Computed values

* hexagonal LiAl2(OH)6Cl: r2SCAN+rVV10 mean Bader basin volume (Li) 2.9 Å³, mean Bader basin volume (Al) 3.1 Å³, mean Bader basin volume (O) 14.9 Å³, mean Bader basin volume (H) 2.5 Å³, mean Bader basin volume (Cl) 36.2 Å³
* Ba2HgO3 (R-3m): DFT (r2SCAN) mean Bader basin volume (Ba) 25.4 Å³, mean Bader basin volume (Hg) 31.7 Å³, mean Bader basin volume (O) 17.9 Å³
* Rb2BO3 (P63/mmc): DFT (r2SCAN) mean Bader basin volume (Rb) 27.2 Å³, mean Bader basin volume (B) 1.6 Å³, mean Bader basin volume (O) 20.4 Å³
* La6Si11 (P21/c): DFT (r2SCAN) mean Bader basin volume (La) 22.7 Å³, mean Bader basin volume (Si) 22.6 Å³
* C2H12Cl4N4O2OsS2 (P-4): r2SCAN+rVV10 mean Bader basin volume (Cl) 29.5 Å³
* C44H26 (P-1): r2SCAN+rVV10 mean Bader basin volume (C) 10.5 Å³, mean Bader basin volume (H) 6.8 Å³
* BaAg5Ga7 (Imm2): DFT (r2SCAN) mean Bader basin volume (Ba) 25.4 Å³, mean Bader basin volume (Ag) 19.2 Å³, mean Bader basin volume (Ga) 18.4 Å³
* RbLa2CuSe4 (Cmcm): r2SCAN+rVV10 mean Bader basin volume (Rb) 27.6 Å³, mean Bader basin volume (La) 22.0 Å³, mean Bader basin volume (Cu) 15.6 Å³, mean Bader basin volume (Se) 36.3 Å³
* Sr2Au4GeSb3 (P-4m2): r2SCAN+rVV10 mean Bader basin volume (Sr) 20.0 Å³, mean Bader basin volume (Au) 26.1 Å³, mean Bader basin volume (Ge) 21.4 Å³, mean Bader basin volume (Sb) 26.0 Å³
* NaBaAgSnSe4 (I-4): r2SCAN+rVV10 mean Bader basin volume (Na) 10.5 Å³, mean Bader basin volume (Ag) 24.8 Å³, mean Bader basin volume (Ba) 28.4 Å³, mean Bader basin volume (Sn) 20.0 Å³, mean Bader basin volume (Se) 36.2 Å³
* Mn2PuO6 (Pnnm): r2SCAN+U mean Bader basin volume (Mn) 8.3 Å³, mean Bader basin volume (Pu) 14.1 Å³, mean Bader basin volume (O) 13.4 Å³
* SrPbBi2TiNb2O12 (I4mm): DFT (r2SCAN) mean Bader basin volume (Sr) 15.4 Å³, mean Bader basin volume (Pb) 18.6 Å³, mean Bader basin volume (Bi) 18.9 Å³, mean Bader basin volume (Ti) 6.7 Å³, mean Bader basin volume (Nb) 8.8 Å³, mean Bader basin volume (O) 12.7 Å³
* La5IrAu2 (Pbam): DFT (r2SCAN) mean Bader basin volume (La) 26.5 Å³, mean Bader basin volume (Ir) 33.6 Å³, mean Bader basin volume (Au) 37.5 Å³
* GaHI4 (P-1): r2SCAN+rVV10 mean Bader basin volume (Ga) 15.7 Å³, mean Bader basin volume (H) 5.3 Å³, mean Bader basin volume (I) 47.7 Å³
* RuRh4Ga5 (P4/mmm): DFT (r2SCAN) mean Bader basin volume (Ru) 16.0 Å³, mean Bader basin volume (Rh) 16.3 Å³, mean Bader basin volume (Ga) 10.8 Å³
* CoBe12 (I4/mmm): DFT (r2SCAN) mean Bader basin volume (Co) 14.2 Å³, mean Bader basin volume (Be) 3.3 Å³
* Sr2ZnBi2 (Pbcm): r2SCAN+rVV10 mean Bader basin volume (Sr) 21.6 Å³, mean Bader basin volume (Zn) 21.6 Å³, mean Bader basin volume (Bi) 51.1 Å³
* Y3Ru2Ge2 (Pbcm): DFT (r2SCAN) mean Bader basin volume (Y) 16.2 Å³, mean Bader basin volume (Ru) 24.1 Å³, mean Bader basin volume (Ge) 23.9 Å³
* Ag2PbF6 (P-1): r2SCAN+rVV10 mean Bader basin volume (Ag) 15.9 Å³, mean Bader basin volume (Pb) 21.3 Å³, mean Bader basin volume (F) 14.0 Å³
* CoRuGaAl (F-43m): DFT (r2SCAN) mean Bader basin volume (Co) 13.6 Å³, mean Bader basin volume (Ru) 20.1 Å³, mean Bader basin volume (Ga) 11.2 Å³, mean Bader basin volume (Al) 5.2 Å³
* LiPbMnCl6 (P-31c): r2SCAN+U mean Bader basin volume (Li) 3.6 Å³, mean Bader basin volume (Pb) 23.6 Å³, mean Bader basin volume (Mn) 9.9 Å³, mean Bader basin volume (Cl) 30.2 Å³
* Ra2FePuO6 (Fm-3m): r2SCAN+U mean Bader basin volume (Ra) 24.6 Å³, mean Bader basin volume (Fe) 7.8 Å³, mean Bader basin volume (Pu) 14.3 Å³, mean Bader basin volume (O) 13.2 Å³
* Rb3Li2VF9 (C2/m): r2SCAN+U mean Bader basin volume (Rb) 23.3 Å³, mean Bader basin volume (Li) 3.4 Å³, mean Bader basin volume (V) 6.4 Å³, mean Bader basin volume (F) 15.4 Å³
* CaBiCuSe3 (P21/m): r2SCAN+rVV10 mean Bader basin volume (Ca) 14.3 Å³, mean Bader basin volume (Bi) 22.5 Å³, mean Bader basin volume (Cu) 13.8 Å³, mean Bader basin volume (Se) 32.4 Å³
* Zr4PtSi (P4/mcc): DFT (r2SCAN) mean Bader basin volume (Zr) 18.3 Å³, mean Bader basin volume (Pt) 24.2 Å³, mean Bader basin volume (Si) 22.3 Å³
* Zr2MnAl3 (R-3m): DFT (r2SCAN) mean Bader basin volume (Zr) 17.1 Å³, mean Bader basin volume (Mn) 19.0 Å³, mean Bader basin volume (Al) 17.2 Å³
* LaTiIr2Zn (I-4m2): DFT (r2SCAN) mean Bader basin volume (La) 20.6 Å³, mean Bader basin volume (Ti) 10.8 Å³, mean Bader basin volume (Ir) 25.3 Å³, mean Bader basin volume (Zn) 13.9 Å³
* YIrF7 (P21/c): DFT (r2SCAN) mean Bader basin volume (Y) 11.8 Å³, mean Bader basin volume (Ir) 12.1 Å³, mean Bader basin volume (F) 14.2 Å³
* Ni2AuAl (P4/mmm): DFT (r2SCAN) mean Bader basin volume (Ni) 12.5 Å³, mean Bader basin volume (Au) 19.9 Å³, mean Bader basin volume (Al) 6.0 Å³
* Rb2YbMgAs2 (P-4m2): r2SCAN+rVV10 mean Bader basin volume (Rb) 31.1 Å³, mean Bader basin volume (Yb) 18.4 Å³, mean Bader basin volume (Mg) 8.2 Å³, mean Bader basin volume (As) 48.0 Å³
* LiScNiSn (F-43m): DFT (r2SCAN) mean Bader basin volume (Li) 3.2 Å³, mean Bader basin volume (Sc) 11.8 Å³, mean Bader basin volume (Ni) 19.3 Å³, mean Bader basin volume (Sn) 27.8 Å³
* Sc5MgGa3 (P63/mcm): DFT (r2SCAN) mean Bader basin volume (Sc) 13.4 Å³, mean Bader basin volume (Mg) 8.5 Å³, mean Bader basin volume (Ga) 34.5 Å³